Computed values

According to r²SCAN+D4, rhombohedral B13AsSe14 in R3 (no spin) has a D_calc of 4.59 g/cm^3. At the r²SCAN-L level, rhombohedral Al3VZr2 in R-3m shows a D_calc of 4.81 g/cm^3 and a total density of states (TDOS) at E_F of 0.26 per eV per atom. According to DFT (r2SCAN), monoclinic Pt7Mn3 in C2/m has a D_calc of 17.00 g/cm^3, an energy above the lowest-energy combination of other phases of 21 meV atom⁻¹, a cohesive energy of 5.49 eV per atom and a total density of states (TDOS) at E_F of 0.66 per eV per atom. At the DFT (r2SCAN) level, Hf16Mo16C32O in R3m (no spin) shows a D_calc of 10.72 g/cm^3, a cohesive energy of 7.22 eV per atom and a total density of states (TDOS) at E_F of 0.022 per eV per atom. At the DFT (r2SCAN) level, Sc3Sb2Te in P-3m1 shows a D_calc of 5.49 g/cm^3, an energy above the lowest-energy combination of other phases of 21 meV atom⁻¹, a cohesive energy of 4.45 eV per atom and a total density of states (TDOS) at E_F of 0.36 per eV per atom. At the DFT (r2SCAN) level, cubic CdAuSb in F-43m shows a D_calc of 9.94 g/cm^3, an energy above the lowest-energy combination of other phases of 8 meV atom⁻¹, a cohesive energy of 2.48 eV per atom and a total density of states (TDOS) at E_F of 0.24 per eV per atom. At the r²SCAN+rVV10 level, trigonal Bi2Sr2Se5 in P-3m1 shows a D_calc of 6.15 g/cm^3, an energy above the lowest-energy combination of other phases of 36 meV atom⁻¹ and a cohesive energy of 3.77 eV per atom. At the DFT (r2SCAN) level, V2OsC in P63/mmc shows a D_calc of 11.12 g/cm^3, an energy above the lowest-energy combination of other phases of 25 meV atom⁻¹, a cohesive energy of 6.74 eV per atom and a total density of states (TDOS) at E_F of 0.55 per eV per atom. According to DFT (r2SCAN), cubic ZnTb16P15 in Im-3m has a D_calc of 6.88 g/cm^3, an energy above the lowest-energy combination of other phases of 29 meV atom⁻¹ and a total density of states (TDOS) at E_F of 0.27 per eV per atom. According to DFT (r2SCAN), Gd2MgIr2 in P4/mbm has a D_calc of 11.17 g/cm^3, an energy above the lowest-energy combination of other phases of 108 meV atom⁻¹, a cohesive energy of 5.43 eV per atom and a total density of states (TDOS) at E_F of 0.47 per eV per atom. According to r²SCAN+rVV10, rhombohedral AlPrO3 in R-3c has a D_calc of 6.72 g/cm^3 and an energy above the lowest-energy combination of other phases of -124 meV atom⁻¹. According to DFT (r2SCAN), orthorhombic Pt2Mo in Immm has a D_calc of 17.81 g/cm^3, an energy above the lowest-energy combination of other phases of -70 meV atom⁻¹, a cohesive energy of 6.03 eV per atom and a total density of states (TDOS) at E_F of 0.60 per eV per atom.